non-SCC DFTB+LJ (tight binding) gives a Si substitutional in a sheet of C (1 in 32) a calculated highest occupied to lowest unoccupied eigenvalue gap of 0.172 eV.
PBE+D3 gives ordered InTe₀.₅Se₀.₂₅S₀.₂₅ [P3m1] a calculated highest occupied to lowest unoccupied eigenvalue gap of 0.151 eV.